Computed values

crystal & symmetry & case & theory & result \\
\hline
ordered InGa0.5Al0.5Sb0.5As2.5 & Cm & [001] axis strained by +4.5%, remaining dimensions unchanged & SevenNet-0 (machine-learned potential) & strain-induced change in total energy 10.04 meV per atom; uniaxial stress (tension positive) 2.459 GPa \\
ordered Mg0.25Zn0.75Se0.75Te0.25 & P3m1 & (11-20)-plane biaxial strain: +1%, cell clamped out of plane & r2SCAN meta-GGA & strain-induced change in total energy 2.023 meV per atom; average in-plane normal stress (+ tensile, − compressive) 1.263 GPa \\
MgAl2Se4 & I-42m & (001)-plane biaxial strain: +3%, cell clamped out of plane & DFT-LDA & strain-induced change in total energy 13.64 meV per atom; average in-plane normal stress (+ tensile, − compressive) 2.936 GPa \\
Cd2Sc3InO8 & R-3m & ε_biax = -1.2% in the (0001) plane & r2SCAN meta-GGA & strain-induced change in total energy 3.253 meV per atom; average in-plane normal stress (+ tensile, − compressive) -3.314 GPa \\
Zn3S2Se & P3m1 & +1.5% biaxial strain in the (0001) plane & PET-OMAD-S+D3(BJ) (machine-learned potential) & strain-induced change in total energy 4.070 meV per atom; average in-plane normal stress (+ tensile, − compressive) 2.177 GPa \\
tellurium disulfide (TeS2) & P-3m1 & ε_biax = -1.5% in the (0001) plane & rev-vdW-DF2 & strain-induced change in total energy 3.810 meV per atom; average in-plane normal stress (+ tensile, − compressive) -1.698 GPa \\
ordered Mg0.4Cd0.6Te & I-4m2 & uniaxial strain ∥ [100]: +1.6% & GGA-PBEsol & strain-induced change in total energy 0.990 meV per atom; uniaxial stress (tension positive) 0.585 GPa \\
2H-aluminum nitride & - & [0001] axis strained by +1%, remaining dimensions unchanged & DFT-LDA & strain-induced change in total energy 1.213 meV per atom; uniaxial stress (tension positive) 3.809 GPa \\
corundum-type indium oxide & - & (11-20)-plane biaxial strain: +1.5%, cell clamped out of plane & DFT-LDA & strain-induced change in total energy 6.528 meV per atom; average in-plane normal stress (+ tensile, − compressive) 5.345 GPa \\
ordered Mg0.25Cd0.75S0.75Se0.25 & P3m1 & ε_biax = -1.2% in the (0001) plane & GGA-PBEsol & strain-induced change in total energy 2.041 meV per atom; average in-plane normal stress (+ tensile, − compressive) -1.091 GPa \\
ordered K0.25Rb0.75AgSe & I4mm & sheared by +1.8% between the [001] and [110] axes & r2SCAN meta-GGA & strain-induced change in total energy 0.274 meV per atom; tangential stress 0.175 GPa \\
B3 beryllium telluride & - & uniaxial strain ∥ [001]: -1.5% & GGA-PBEsol & strain-induced change in total energy 1.292 meV per atom; uniaxial stress (tension positive) -1.150 GPa \\
zinc silicon nitride (ZnSiN2) & R3m & sheared by +2.25% between the [1-100] and [0001] axes & GGA-PBEsol & strain-induced change in total energy 1.258 meV per atom; tangential stress 1.706 GPa \\
zinc telluride (ZnTe) & F-43m & ε_biax = -0.5% in the (001) plane & GGA-PBEsol & strain-induced change in total energy 0.294 meV per atom; average in-plane normal stress (+ tensile, − compressive) -0.339 GPa \\
ordered Sn0.375Si0.125Ge0.5 & Amm2 & ε_biax = +0.5% in the (100) plane & MACE-MPA-0 (machine-learned potential) & strain-induced change in total energy 0.360 meV per atom; average in-plane normal stress (+ tensile, − compressive) 0.423 GPa \\
ordered Sr2Cd0.5Hg0.5As2 & Cm & ε_biax = -0.5% in the (001) plane & PET-OMat-S (machine-learned potential) & strain-induced change in total energy 0.336 meV per atom; average in-plane normal stress (+ tensile, − compressive) -0.376 GPa \\